Relaxed structures from a DFT study of Ge on Al's site next to Hf on Al's site in Al2O3 (R-3c)

They can include metastable forms and reference structures, such as a clean host or a free molecule. Learned potentials proposed many of the starting structures, and made any amorphous part.

A periodic cell (Al74GeHfO114, charge -2), relaxed in r2SCAN:
190
Lattice="4.7594 10.9914 -4.332 7.1392 -9.6175 -4.332 -11.8986 -1.3739 -4.332" pbc="T T T"
O -0.739 -1.487 -11.906
O 1.62 0.069 -11.876
O -0.932 1.376 -11.907
Al 0.009 -0.002 -11.062
Al 2.379 1.374 -10.746
Al 0.014 -2.743 -10.583
Al -2.365 1.374 -10.588
O 3.092 -2.862 -9.764
O -4.005 -1.268 -9.76
O 5.495 -1.259 -9.758
O -1.458 -0.008 -9.758
O -1.646 2.874 -9.764
O -1.643 -5.354 -9.742
O -3.826 -4.116 -9.736
O 0.917 -4.13 -9.748
O -1.642 -2.849 -9.748
O 0.718 -1.282 -9.731
O 3.307 0.01 -9.748
O -4.003 1.265 -9.743
O 0.735 1.252 -9.748
O 5.51 1.263 -9.731
O 3.096 2.858 -9.748
O -3.824 4.116 -9.748
O 0.91 4.14 -9.731
O -1.656 5.392 -9.748
Al -4.759 -5.496 -8.889
Al 0.007 -5.509 -8.903
Al -2.366 -1.368 -8.906
Al 2.382 -1.355 -8.925
Al 7.126 -1.365 -8.906
Al 0.015 2.735 -8.925
Al 4.741 2.741 -8.925
Al -4.731 2.75 -8.9
Al -2.395 6.869 -8.903
Al -4.717 -8.253 -8.383
Al -2.373 -4.13 -8.423
Al 2.369 -4.129 -8.435
Al -4.752 -0.007 -8.429
Al 0.018 0.01 -8.412
Al 4.741 0.01 -8.412
Al 9.521 0.01 -8.423
Al -2.382 4.134 -8.435
Al 2.379 4.1 -8.412
Al -4.773 8.285 -8.383
O 3.858 -1.452 -7.661
O -0.807 1.506 -7.661
O 4.087 4.067 -7.661
O -5.49 -6.761 -7.572
O -0.723 -6.751 -7.575
O -3.298 -5.487 -7.574
O 1.458 -5.502 -7.585
O -5.485 -4.257 -7.575
O -0.728 -4.238 -7.586
O 4.013 -4.235 -7.583
O -3.086 -2.652 -7.579
O 1.635 -2.694 -7.581
O 6.423 -2.638 -7.586
O -5.574 -1.454 -7.599
O -0.933 -1.37 -7.58
O 8.598 -1.346 -7.579
O 1.635 -0.207 -7.565
O -7.5 -0.127 -7.587
O -3.117 -0.122 -7.586
O 6.411 -0.123 -7.58
O -5.436 1.512 -7.585
O 4.12 1.52 -7.565
O 8.793 1.489 -7.586
O -3.295 2.764 -7.583
O 1.382 2.808 -7.565
O 6.275 2.763 -7.581
O -5.477 4.026 -7.583
O 8.794 4.014 -7.585
O -0.771 4.053 -7.581
O -7.85 5.622 -7.575
O -3.115 5.609 -7.585
O 1.659 5.614 -7.58
O -5.679 6.869 -7.572
O -0.927 6.871 -7.586
O -3.106 8.122 -7.575
O -0.87 -9.623 -7.544
O -3.131 -8.307 -7.544
Al 4.78 -2.757 -6.752
Al -2.399 1.36 -6.752
Al 4.756 5.518 -6.752
Al -7.13 -6.876 -6.744
Al -2.387 -6.877 -6.73
Al 2.369 -6.875 -6.744
Al -4.718 -2.795 -6.738
Al -0.022 -2.759 -6.744
Al 9.539 -2.688 -6.738
Al -7.066 1.424 -6.731
Al 7.159 1.36 -6.744
Al -4.759 5.507 -6.744
Al 0.001 5.519 -6.744
Al -2.383 9.626 -6.73
Al 2.368 -9.607 -6.251
Al -4.763 -5.511 -6.251
Al -0.007 -5.509 -6.256
Al 4.73 -5.484 -6.256
Al 2.38 -1.507 -6.311
Al -7.042 -1.396 -6.272
Al -2.395 -1.386 -6.258
Al 7.156 -1.381 -6.258
Al -9.549 2.843 -6.272
Al -4.735 2.767 -6.256
Al -0.116 2.814 -6.311
Al 4.874 2.815 -6.311
Al 7.143 6.838 -6.256
Al -2.388 6.882 -6.256
Al 2.377 6.888 -6.258
Hf 2.379 1.374 -6.2
O 3.332 -0.227 -5.523
O 0.517 1.349 -5.523
O 3.29 2.999 -5.523
O 3.118 -8.132 -5.416
O 0.932 -6.882 -5.432
O 5.649 -6.843 -5.417
O -1.658 -5.603 -5.426
O 3.097 -5.617 -5.416
O 7.859 -5.591 -5.38
O -8.797 -4.051 -5.417
O -4.027 -4.024 -5.416
O 0.717 -4.036 -5.411
O 5.496 -4.025 -5.417
O -6.195 -2.771 -5.41
O -1.476 -2.768 -5.429
O 3.311 -2.827 -5.428
O -8.713 -1.593 -5.407
O -4.032 -1.499 -5.404
O 0.704 -1.53 -5.435
O 5.541 -1.537 -5.41
O -6.392 0.111 -5.38
O -1.722 0.091 -5.41
O -3.855 1.374 -5.417
O 5.732 1.375 -5.435
O -8.543 1.495 -5.407
O -6.372 2.651 -5.417
O -1.724 2.667 -5.428
O -4.034 4.248 -5.416
O 0.702 4.277 -5.435
O 5.551 4.281 -5.428
O -1.474 5.518 -5.411
O 3.319 5.567 -5.41
O 0.72 6.783 -5.428
O 5.496 6.773 -5.417
O 3.097 8.362 -5.404
O 0.908 9.621 -5.416
Al -9.519 0 -5.337
Al 4.766 -8.231 -4.571
Al -2.382 -4.137 -4.574
Al 2.367 -4.149 -4.568
Al -4.76 -0.001 -4.557
Al -0.068 -0.042 -4.573
Al 4.829 -0.038 -4.573
Al -2.397 4.146 -4.568
Al 2.377 4.202 -4.573
Al 4.758 8.244 -4.557
Al 2.391 -6.875 -4.103
Al -4.77 -2.751 -4.091
Al -0.01 -2.752 -4.097
Al 4.762 -2.77 -4.1
Al -7.169 1.341 -4.051
Al -2.401 1.382 -4.1
Al 0.001 5.506 -4.097
Al 4.777 5.509 -4.1
Ge 2.379 1.374 -3.466
O 1.66 -5.399 -3.251
O -0.928 -4.11 -3.254
O 3.845 -4.14 -3.251
O 1.647 -2.918 -3.253
O -0.852 -1.316 -3.267
O 1.26 -0.312 -3.255
O -3.129 2.862 -3.251
O 1.479 3.186 -3.255
O -0.971 4.154 -3.253
O 1.666 5.517 -3.267
O -3.134 -2.872 -3.247
O -5.483 -1.271 -3.242
O 4.056 -1.291 -3.235
O -3.324 0.009 -3.243
O -5.49 1.265 -3.24
O -0.767 1.254 -3.235
O 3.849 4.158 -3.235
Al 2.386 -1.463 -2.399
Al -2.442 -1.387 -2.406
Al -0.081 2.786 -2.399
Al -0.068 -0.074 -1.94
O -1.682 -0.12 -1.078
O 0.596 1.472 -1.075
O 0.912 -1.39 -1.048
